First-principles data

When the (010) surface of Ba2Pd5In4 in Fmmm (ending in half a plane of Ba2Pd over 2 In) is calculated with DFT-r2SCAN, the surface formation energy is 0.78 J/m^2. When the (101) surface of ScZr6In in P4/mmm (ending in half a plane of Zr over ScZr) is calculated with DFT-r2SCAN, the E_vac − EF is 3.25 eV.